Simulation summary

- melt-quenched amorphous InGaZnO4 (quench rate 270 K/ps), In atom (with a share of the trapped electrons; neighbours O at 2.12, 2.17, 2.24 and 2.29 Å; nearest metal Zn at 2.60 Å; 1.85 Å from the defect) at an O vacancy (charge 0; the missing O was bonded to 2 In, 1 Ga and 1 Zn; nearest metals Zn at 1.8 Å, In at 1.9 Å, In at 2.7 Å, Ga at 3.3 Å and Ga at 3.5 Å): LAK ΔSCF on r2SCAN geometries (remark: not checked against measurements; a learned potential made the glass; includes a lasting rearrangement of the glass) core-level In 3d binding-energy shift (relative to its element's mean in the defect-free film) -0.75 eV